Simulation summary

| Compound | Case | Method | Remark | Result |
|---|---|---|---|---|
| an O vacancy near the interface of HfSiO4 on Si(001) | 2.7 Å into the amorphous HfSiO4 from interface 1, the upper (001) face of Si against HfSiO4, at a site bonded to 2 Hf + 1 Si | HISS | one site in one model; includes a wider rearrangement of the stack; not converged with the cell's size; a lower structure may be missing; the same calculation in HSE06 missed its lab check | effective U for charge state +1 -0.50 eV |
| amorphous indium gallium zinc oxide (In:Ga:Zn = 1:3:6 in atomic ratio) with interstitial oxygen | at a site where it relaxes in charge state 0 to a peroxide ion, with O–Zn bonds of 1.92, 1.95 and 2.24 Å on one O and 1.98 and 2.10 Å on the other | r2SCAN | a learned potential made the glass; not checked against measurements, and a related check on crystals missed; a single hole may be bound too weakly; one site in one model; includes a lasting rearrangement of the glass | effective U of the defect 0.74 eV |
| Si vacancy near the interface of a Hf₀.₅Zr₀.₅O₂/SiO₂ stack on Si(001) | in Si, d = 1.7 Å from interface 1 (top Si(001) face/SiO₂), site CN = 4 (Si) | TASK | one site in one model; a nearby site is lower; a lower state of another sort isn't counted; includes a wider rearrangement of the stack; not converged with the cell's size; the same calculation in HSE06 missed its lab check | effective U for charge state -1 -0.82 eV |
| O vacancy near the interface of Al₂O₃ on SiO₂ on Si(001) | depth 1.4 Å in a-SiO₂ from interface 4, the lower face of Si(001), with 2 Si nearest neighbours | HISS | one site in one model; the same calculation in HSE06 missed its lab check | effective U for charge state 0 1.94 eV |
| N vacancy near the interface of a Si₃N₄ layer on the polar faces of Al₀.₂₅Ga₀.₇₅N | 5.5 Å into amorphous Si₃N₄ from interface 1 (metal-polar Al₀.₂₅Ga₀.₇₅N(0001)/Si₃N₄), site bonded to 3 Si | HISS | one site in one model; the defect moves or rebonds away from this site; the same calculation in HSE06 missed its lab check | effective U for charge state 0 -1.45 eV |
| (O₂)_i in a-GaZnO (Ga:Zn = 2:1) | next to a void, where at charge 0 it settles as molecular O₂ in the triplet state, both O atoms lacking bonds to metal cations | HSE06 | a learned potential made the glass; not checked against measurements, and a related check on crystals missed; one site in one model | effective U of the defect -0.51 eV |
| interstitial C near the interface of SiO2 on 4H-SiC(11-20) | 0.7 Å into the amorphous SiO2 from interface 2, bonded to 1 C + 1 O at charge +2, bonded to 1 O + 2 Si at charge -2 | HSE06 | one site in one model; includes a wider rearrangement of the stack; this method missed its lab check | effective U for charge state +1 -1.38 eV; effective U for charge state 0 2.77 eV |
| Al vacancy near the interface of a SiO₂ layer on the polar faces of Al₀.₂₅Ga₀.₇₅N | Al₀.₂₅Ga₀.₇₅N (0001̄) N-face against SiO₂, interface 2, 1.4 Å into Al₀.₂₅Ga₀.₇₅N, site bonded to 4 N | HSE06 | one site in one model; the defect moves or rebonds away from this site; includes a wider rearrangement of the stack; this method missed its lab check | effective U for charge state 0 0.02 eV; effective U for charge state -1 0.22 eV |
| interstitial O near the a-SiO₂/a-InGaZnO₄ interface (model 2) | on the a-SiO₂ side, 0.4 Å from interface 2, bonds: 2 O at charge +2, 1 Si and 2 Zn at charge -2 | TASK | one site in one model; the same calculation in HSE06 missed its lab check | effective U for charge state +1 0.26 eV |
| O_i in a-In-Ga-O (In:Ga = 3:1) | where, in charge state 0, a peroxide bond joins an O lying 2.11 and 2.13 Å from two In atoms to an O lying 2.12 Å from In and 2.14 Å from Ga | HISS | a learned potential made the glass; not checked against measurements, and a related check on crystals missed; a single hole may be bound too weakly; one site in one model; includes a lasting rearrangement of the glass | effective U of the defect -0.53 eV |
| interstitial Ge near the interface of HfO2/SiO2 on Si0.75Ge0.25(001) strained to Si | 0.9 Å into the Si0.75Ge0.25 from interface 4, the lower (001) face of Si0.75Ge0.25 against SiO2, bonded to 3 O at charge +2, bonded to 2 Si at charge -1 | HISS | one site in one model; the same calculation in HSE06 missed its lab check | effective U for charge state 0 1.90 eV |
| vacant Si site near the boundary between Si₂N₂O and a Si(001) substrate | 3.5 Å into the Si from interface 1, at a site bonded to 4 Si | HSE06 | one site in one model; a nearby site is lower; a lower state of another sort isn't counted; a broken-symmetry spin state; this method missed its lab check | effective U for charge state +1 0.35 eV; effective U for charge state 0 0.69 eV; effective U for charge state -1 0.35 eV; effective U for charge state -2 0.42 eV |
| interstitial O in amorphous In-Zn oxide (In:Zn = 2:1) | at a site where it rests at charge 0 as a peroxide ion, with O bonded to In at 2.21 Å, In at 2.37 Å, and O bonded to In at 2.18 Å, In at 2.18 Å | DD-PBE0 | a learned potential made the glass; not checked against measurements, and a related check on crystals missed; a single hole may be bound too weakly; one site in one model; includes a lasting rearrangement of the glass | effective U of the defect -1.58 eV |
| interstitial O near the Al₂O₃/Al₀.₂₅Ga₀.₇₅N(0001) interface | 5.4 Å into the Al0.25Ga0.75N from interface 2, the N face, (000-1), of Al0.25Ga0.75N against Al2O3, bonded to 2 Al + 2 Ga at charge +2, bonded to 2 Al + 1 N at charge 0 | r2SCAN | one site in one model; includes a wider rearrangement of the stack; the defect moves or rebonds away from this site; the same calculation in HSE06 missed its lab check | effective U for charge state +1 -0.21 eV |
| interstitially incorporated O close to where an amorphous Al₂O₃ film meets a single layer of MoS₂ | 0.2 Å into the monolayer MoS2 from interface 1, bonded to 1 S at charge 0, bonded to 1 Al + 1 S at charge -2 | HSE06+D3(BJ) | one site in one model; includes a wider rearrangement of the stack; the defect moves or rebonds away from this site; not converged with the cell's size; this method missed its lab check | effective U for charge state -1 -0.07 eV |
| O interstitial near the amorphous HfO₂/amorphous In₃GaZn₂O₈ interface | in amorphous HfO₂, 0.8 Å from interface 2, coordinated by 3 Hf and 1 Zn in charge state 0 and by 3 Hf and 1 Zn in charge state -2 | TASK | one site in one model; the same calculation in HSE06 missed its lab check | effective U for charge state -1 -0.23 eV |
| vacant Ge site near the boundary between SiO₂ and a Ge(001) substrate | 0.8 Å into the Ge from interface 1, at a site bonded to 2 Ge + 2 O | HISS | one site in one model; a nearby site is lower; a lower state of another sort isn't counted; includes a wider rearrangement of the stack; the carrier is trapped on other atoms nearby; not converged with the cell's size; the same calculation in HSE06 missed its lab check | effective U for charge state -1 0.48 eV |
| In on the P site near the interface of Al₂O₃ on In-terminated InP(001) | 1.1 Å into the InP from interface 2, the lower cation-terminated (001) face of InP against Al2O3, at a site bonded to 4 In | HISS | one site in one model; includes a wider rearrangement of the stack; the same calculation in HSE06 missed its lab check | effective U for charge state +3 0.01 eV; effective U for charge state +2 1.07 eV; effective U for charge state +1 -0.34 eV; effective U for charge state 0 0.54 eV; effective U for charge state -1 0.27 eV |
| interstitial H near the interface of orthorhombic Hf0.5Zr0.5O2(100) on amorphous Al2O3 | 3.5 Å into the amorphous Al2O3 from interface 1, bonded to 1 O at charge +1, bonded to 2 Al at charge -1 | r2SCAN | one site in one model; its depth differs with its charge; the same calculation in HSE06 missed its lab check | effective U for charge state 0 -2.96 eV |
| nitrogen vacancy (V_N) in the vicinity of the Si₃N₄/GaN(11̄00) interface | distance into GaN from interface 2: 0.5 Å, first coordination shell of 3 Ga and 1 Si | HISS | one site in one model; includes a wider rearrangement of the stack; involves a charge at which the stack's own anions bond to each other; not converged with the cell's size; the same calculation in HSE06 missed its lab check | effective U for charge state +2 -1.07 eV |
| near-interface Al_Zr in an a-ZrO₂/a-Al₂O₃ stack | 0.7 Å deep in the a-ZrO₂ layer measured from interface 1, bonded to 7 O | HSE06 | one site in one model; includes a wider rearrangement of the stack; involves a charge at which the stack's own anions bond to each other; not converged with the cell's size; this method missed its lab check | effective U for charge state 0 -1.51 eV |
| tungsten vacancy close to the a-HfO₂/ML-WS₂ interface | 3.1 Å into monolayer WS₂ from interface 2, site bonded to 6 S | HSE06+D3(BJ) | one site in one model; the carrier is trapped on other atoms nearby; this method missed its lab check | effective U for charge state -1 0.58 eV; effective U for charge state -2 0.52 eV |
| Ga vacancy near the SiO₂/GaN(11̄00) interface | in GaN, 4.3 Å from interface 2, bonded to 4 N atoms | HSE06 | one site in one model; this method missed its lab check | effective U for charge state -1 0.51 eV; effective U for charge state -2 0.54 eV |
| As on the Ga site near the interface of Al₂O₃ on As-terminated In₀.₅Ga₀.₅As(001) | interface 2 (lower, As-terminated In₀.₅Ga₀.₅As (001) vs Al₂O₃), 5.4 Å into In₀.₅Ga₀.₅As, site with 4 As bonds | TASK | one site in one model; not converged with the cell's size; the same calculation in HSE06 missed its lab check | effective U for charge state -1 -0.23 eV |